Computed values

B₇N₄As₃ (No. 119) by hybrid DFT (HSE06) → calculated band-gap energy 0.83 eV
LiGaSn (No. 69) by PET-OMat-S (machine-learned potential) (remark: without LO-TO splitting) → highest-frequency Γ mode without LO–TO splitting 442 1/cm
TiPdNiGa (No. 216) by M06-SX → electronic density of states near the Fermi level (within about 0.2 eV) 0.425 states/eV per atom, average vF 6.847 10⁵ m/s
B2 RhAl (Pm-3m), -2% biaxial strain in the (110) plane by DFT (PBEsol) → minimum optical phonon frequency ω_min at the Γ point (imaginary modes negative) 278.2 1/cm
ordered Ga₀.₇₅Al₀.₂₅Sb (No. 38), under uniaxial strain of +1.2% in the [001] direction by hybrid DFT (HSE06) → minimum optical phonon frequency ω_min at the Γ point (imaginary modes negative) 46.42 1/cm
Ti₂RhPtAl₂ (No. 187) by PET-OMat-S (machine-learned potential) → V/N 15.2 A^3/atom
ordered In₀.₂₅Ga₀.₇₅N (No. 38), (001) biaxial strain, ε = +2% by DFT (r2SCAN) → cell length a 3.335 Å, unit-cell parameter b 6.689 Å, c lattice constant 9.075 Å, crystallographic density Dx 6.235 g/cm^3, average nearest-neighbor distance ⟨dNN⟩ 1.982 Å, min. In–1NN distance 2.102 Å
CaSnSi₂O₇ (No. 5) by DFT (PBEsol) (remark: doubtful) → mh* (harmonic average over directions) 2.803 m_e